With GGA-PBEsol, we obtain for Ge substituting for Rh in VRh (P4/mmm) (1 in 16) a D(E) averaged from about 0.4 eV below to about 0.4 eV above E_F of 1.006 states/eV per atom.
Calculations on S substituting for O in Ca4IrO6 (R-3c) (1 in 24) with r²SCAN yield a lattice constant a of 9.443 Å, a c lattice constant of 11.26 Å, an average distance from the dopant atom to the nearest neighboring atom of 2.313 Å and a relative change in volume per atom of 3.124 %.
With optPBE-vdW, we obtain for a Cl-for-N substitution (next to 2 Hf, 2 Ta and 2 Zr) in Ta₂Zr₃HfN₆ (Cm, no. 8) (1 out of 18) a D(E) averaged from about 0.4 eV below to about 0.4 eV above E_F of 0.357 states/eV per atom.
With MVS, we obtain for a (010)-oriented surface of Ti₃Ge (Cmcm, no. 63) (9.1 Å thick film) a D(E) averaged from about 0.2 eV below to about 0.2 eV above E_F of 0.891 states/eV per atom.